Within hybrid DFT (HSE06), Co substituting for Pd in LaPdCuSn₂ (space group Cmme) (sublattice concentration 1/6) is found to have a ΔE_sub of 1.93 eV.
A (010)-oriented film of Hg₃ZnS₄ (film thickness ~8 Å, plane indexed on the ordered lattice, Te replacing the outermost S atoms) was studied in DFT (PBEsol), where its theoretical minimum direct band gap equals 0.862 eV.
Within r2SCAN+rVV10, a (101̄0)-oriented surface of CsK₂At₃ (space group P3̄m1) (9.0 Å thick film) is found to have an EA of 1.87 eV.
Within DFT (PBEsol), a neutral Co monovacancy in MnCoPd₆ (space group P4/mmm) (relative to the pure elements, supercell of 32 atoms) is found to have a defect formation enthalpy ΔH_f of 1.01 eV.